Computed values

Task: estimate the PBE+D3(BJ) result for a two-dimensional structure of rhombohedral BiNbC2 (R3m, #160) (1 layer) (remark: doubtful).
Answer: electron affinity (EA) 4.88 eV

Task: estimate the r2SCAN result for the (11-20) face of rhombohedral CdSiCTe (R3m, #160) (3.9 Å film).
Answer: computed bandgap energy 1.61 eV

Q: What does PBE give for the (100) surface of ScGaO3 (C2/m) (12.7 Å film)?
A: The valence band maximum below the vacuum level is 6.49 eV.

Task: estimate the PBE result for the (001) face of monoclinic GeSi3 (P2/m, #10) (13.4 Å film, hydrogen-capped).
Answer: valence band maximum below the vacuum level 4.31 eV